Calculated properties

When the LaCoGe2 (001) surface (Cmcm, #63) (8.4 Å film) is calculated with HSE06 (remark: doubtful: it includes the strain energy of another functional's geometry), the surface energy per unit area is 1.29 J/m².
When the (110) surface of ZrAg4 (I4/m) (13.9 Å film) is calculated with LDA (remark: doubtful: it includes the strain energy of another functional's geometry), the surface energy per unit area is 1.77 J/m².
We ran r2SCAN+D4 on the Na5Cl4Br (110) surface (C2/m, #12) (15.1 Å film) and found that its surface energy per unit area is 0.48 J/m².
We ran r2SCAN on the epsilon-dititanium nitride (110) surface (P42/mnm, #136) (13.9 Å film) and found that its surface energy per unit area is 2.63 J/m².
When the Cu2HgIn2S5 (010) surface (Cm, #8) (7.9 Å film) is calculated with r2SCAN, the surface energy per unit area is 0.46 J/m².
When the (010) surface of Ba2PtAuAl4 (Amm2) (10.7 Å film) is calculated with HSE06 (remark: doubtful: it includes the strain energy of another functional's geometry), the surface energy per unit area is 1.06 J/m².
We ran HSE06 on the Hg3Zn2Te5 (100) surface (C2, #5) (20.0 Å film) and found that its surface energy per unit area is 0.39 J/m².
We ran vdW-DF-cx on the (110) surface of BaAs2Te2Se6 (P-1) (4.3 Å film) (remark: doubtful: it includes the strain energy of another functional's geometry) and found that its surface energy per unit area is 0.29 J/m².
When the BaSrAg2Zn2 (11-20) surface (P-3m1, #164) (9.2 Å film) is calculated with r2SCAN, the surface energy per unit area is 0.67 J/m².
When the Mg5Au6Ga (001) surface (Immm, #71) (20.8 Å film) is calculated with r2SCAN, the surface energy per unit area is 0.92 J/m².
We ran r2SCAN+SOC on the Ga2Al3As4Sb (010) surface (Imm2, #44) (6.1 Å film) (remark: doubtful: it includes the strain energy of another functional's geometry) and found that its surface energy per unit area is 0.79 J/m².
We ran PBEsol on the Ti2Nb2CN3 (110) surface (P4mm, #99) (4.3 Å film) and found that its surface energy per unit area is 1.54 J/m².
When the zinc-blende beryllium monoxide (110) surface (8.1 Å film) is calculated with PBEsol, the surface energy per unit area is 1.63 J/m².
When the Sc4FeGa3 (110) surface (P4/mmm, #123) (9.1 Å film) is calculated with r2SCAN, the surface energy per unit area is 1.29 J/m².
We ran PBEsol+D3 on the NaLuPo2 (11-20) surface (R-3m, #166) (6.6 Å film) (remark: doubtful: it includes the strain energy of another functional's geometry) and found that its surface energy per unit area is 0.83 J/m².
When the tetragonal silver tantalate (100) surface (5.5 Å film) is calculated with r2SCAN, the surface energy per unit area is 0.96 J/m².
When the LaCuO3 (010) surface (Pbcm, #57) (19.0 Å film) is calculated with PBEsol, the surface energy per unit area is 0.99 J/m².
When the MgLa2SnO6 (11-20) surface (R-3, #148) (11.4 Å film) is calculated with MACE-MPA-0 (machine-learned potential), the surface energy per unit area is 0.99 J/m².
When the Zr6AlN (11-20) surface (R-3, #148) (12.6 Å film) is calculated with vdW-DF-C09 (remark: doubtful: it includes the strain energy of another functional's geometry), the surface energy per unit area is 2.20 J/m².
We ran r2SCAN on the LaHfAs2 (11-20) surface (R-3m, #166) (10.0 Å film) and found that its surface energy per unit area is 1.25 J/m².
When the Cd2HgTe3 (110) surface (Cmc21, #36) (13.8 Å film) is calculated with SevenNet-0+D3(BJ) (machine-learned potential), the surface energy per unit area is 0.26 J/m².
When the NiIn6Bi2 (10-10) surface (P-62m, #189) (13.8 Å film) is calculated with LDA (remark: doubtful: it includes the strain energy of another functional's geometry), the surface energy per unit area is 0.52 J/m².
When the WTaAs3 (001) surface (C2/m, #12) (8.0 Å film) is calculated with HSE06 (remark: doubtful: it includes the strain energy of another functional's geometry), the surface energy per unit area is 1.29 J/m².
When the (100) surface of In2AsSb (P4/nmm) (8.5 Å film) is calculated with HISS (remark: doubtful: it includes the strain energy of another functional's geometry), the surface energy per unit area is 0.37 J/m².